Simulation summary

1. Ti4NbN5 [I4/mmm]: MACE-MPA-0 (machine-learned potential) average volume per atom 9.8 Å3/atom
2. SnHgSeTe [Pmm2], uniaxial strain ε = -3% along [001]: SCAN average volume per atom 28.0 Å3/atom